DFT results

With DFT (r2SCAN), we obtain for RbLiZnTe2 [P3m1] a hole effective mass (harmonic mean over directions) of 0.483 m₀.

With optB88-vdW, we obtain for HgIn2PbBr4 [C2/m] a hole effective mass (harmonic mean over directions) of 0.598 m₀.

Calculations on Tl2AgRhH6 [P-3m1] with DFT-PBEsol yield a hole effective mass (harmonic mean over directions) of 0.723 m₀.

With DFT (r2SCAN), we obtain for Mg4GeS5 [I4] a hole effective mass (harmonic mean over directions) of 0.293 m₀, a polycrystalline shear modulus in the Voigt-Reuss-Hill approximation of 51.08 GPa, a Hill Young's modulus EH of 124.2 GPa, a C11 of 148.3 GPa and a C12 of 41.75 GPa.